First-principles data

Crystal & Symmetry & Case & Functional & Energy of defect formation with the Fermi level at the gap centre [eV] \\
\hline
hexagonal W7MoSe16 (tungsten molybdenum selenide) & P-6m2 & Mo-on-W antisite (MoW), 3j position, fractional coordinates 0.5, 0.5, 0, at the defect's most favourable allowed chemical potentials & r2SCAN+rVV10 with HSE06 band edges & -0.02 \\